Formula & Space group & System & Functional & Result & measured \\
\hline
TmMn6Ga2Sn4 & P6/mmm & (10-10) surface & RPBE & specific surface energy 0.99 J/m2 & - \\
Nb₂GaC MAX phase & P6₃/mmc & - & DFT-r2SCAN & formation energy from the elements -0.61 eV per atom & - \\
TiTaMo & I4mm & - & DFT-r2SCAN & magnetic moment per atom 0.00 μB per atom & - \\
cubic Co₃Se₄ & - & - & DFT-r2SCAN & formation energy from the elements -0.34 eV per atom & Co0.75Se (alloy, γ): formation enthalpy -71.4 kJ/mol (873 K result recalculated to 298 K with estimated heat capacity, isopiestic vapour pressure) \\
PbZrO3 & Amm2 & (100) surface & the study of adsorption in HSE06 (starting from r2SCAN's structures) & adsorption energy E_ads of H at the HSE06 level 0.02 eV & - \\
Li8As2Se & Immm & (110) surface & r2SCAN+rVV10 & specific surface energy 0.47 J/m2 & - \\
Ge4Te3S & P2/c & - & the study of doping limits (r2SCAN+rVV10, against HSE06's band edges) & n-type dopability limit below the conduction-band minimum (CBM) 0.725 eV; p-type doping limit above the VBM -0.62 eV & - \\
Ba₄GeAs₄ & P4̄3n & - & DFT-r2SCAN & modulus of elasticity in shear 22 GPa; Young's modulus of elasticity 55 GPa & - \\